Computed values

compound & case & functional & remark & C_Q(¹¹⁵In) [MHz] & electric field gradient asymmetry parameter \\
\hline
amorphous InGaZnO4 & In atom (bonded to 6 O; to 5 O without the defect; 2.65 Å from the defect) at interstitial H (charge +1; as a hydroxyl; nearest metals In at 2.6 Å, In at 2.7 Å, Ga at 3.0 Å, Ga at 3.0 Å and Zn at 3.4 Å) & r²SCAN & such values missed their lab check, which had only other elements; a learned potential made the glass & 339 & 0.86 \\